| Crystal | Space group | Case | Method | Remark | P_min (q = 0), lowest principal value of the elastic dipole tensor P_ij (P > 0 for expansion) [eV] | Middle principal value of the elastic dipole tensor P_ij at q = 0 (positive = expands the crystal) [eV] | Highest principal component of the elastic dipole tensor, P_max (charge state 0, positive for expansion of the host) [eV] |
|---|---|---|---|---|---|---|---|
| wurtzite GaN | P63mc | Fe on Ga's site next to Zn on Ga's site, in its lowest form at each charge | HSE06 | not checked against measurements | -1.4 | 4.0 | 4.4 |